When *COOH → *CO2 + *H over Ni(111) is calculated with optB88-vdW//rev-vdW-DF2 (remark: the same calculation in rev-vdW-DF2 missed its lab check), the barrier height from the adsorbed reactant to the transition state is 0.97 eV.
When the reaction CH3NH2* → CH3* + NH2* on Si-terminated C49-TiSi2(021) (axes a < c < b) is calculated with rev-vdW-DF2 (remark: this method missed its lab check), the barrier height from the adsorbed reactant to the transition state is 1.47 eV and the E_a,app (from the gas-phase reactant) is 0.46 eV.
When the reaction MoO2I* → MoO2* + I* on Mo(110) is calculated with r²SCAN+rVV10//rev-vdW-DF2 (remark: the same calculation in rev-vdW-DF2 missed its lab check; a bond is so stretched that an adsorbate may be little more than its pieces), the barrier height from the adsorbed reactant to the transition state is 0.12 eV.
We ran optB88-vdW//rev-vdW-DF2 on the reaction Cu(cod)* → Cu(cyclo[CH2CH2CHCHCH2CHCHCH])* + H* on Al-terminated θ-CuAl2(001) (cod: 1,5-cyclooctadiene) (remark: the same calculation in rev-vdW-DF2 missed its lab check; the barrier may be too low, as DFT didn't follow the whole path) and found that its barrier height from the adsorbed reactant to the transition state is 1.27 eV.
We ran rev-vdW-DF2 on *CCHCH2CCCH2CHC → *CCHCH2CCCHCHC + *H over Ir(211) (remark: this method missed its lab check) and found that its barrier height from the adsorbed reactant to the transition state is 0.60 eV.
When the reaction cyclo[CH(O)CH2CH2CHCHCH]* → cyclo[CCH(O)CH2CH2CHCH]* + H* on Ru(10-11) is calculated with optB88-vdW//rev-vdW-DF2 (remark: the same calculation in rev-vdW-DF2 missed its lab check), the barrier height from the adsorbed reactant to the transition state is 0.42 eV.
When the reaction SiClN(CH3)2* → SiN(CH3)2* + Cl* on Si-terminated hexagonal MoSi2(10-11) is calculated with r²SCAN+rVV10//rev-vdW-DF2 (remark: the same calculation in rev-vdW-DF2 missed its lab check), the barrier height from the adsorbed reactant to the transition state is 0.65 eV.
When the splitting of surface-bound CH2CHC into surface-bound CHCHC and one hydrogen adatom on the nickel/silicon-terminated (010) face of NiSi (b the shortest axis, c the longest) is calculated with RPBE//rev-vdW-DF2, the barrier height from the adsorbed reactant to the transition state is 1.43 eV.
We ran optB88-vdW//rev-vdW-DF2 on the reaction MoCp(NH)* → Mo(NH)* + (Cp)* on Mo/N-terminated β-Mo2N(001) (remark: the same calculation in rev-vdW-DF2 missed its lab check; the saddle has no imaginary mode on a rigid slab; close to its periodic image, so may depend on the cell's size; a much lower path may exist; DFT didn't follow the whole path) and found that its barrier height from the adsorbed reactant to the transition state is 1.84 eV.
We ran optB88-vdW//rev-vdW-DF2 on dissociation of adsorbed SiF2I2 into SiFI2* and F* on Si-terminated CoSi2(111) (remark: the same calculation in rev-vdW-DF2 missed its lab check; the path may rise further; only an estimate, as no saddle converged) and found that its barrier height from the adsorbed reactant to the transition state is 1.02 eV and its E_a,app (from the gas-phase reactant) is 0.43 eV.
When *CH2CHCHCHO → *CH2CHCHCO + *H over Rh(211) is calculated with optB88-vdW//rev-vdW-DF2 (remark: the same calculation in rev-vdW-DF2 missed its lab check), the barrier height from the adsorbed reactant to the transition state is 0.89 eV.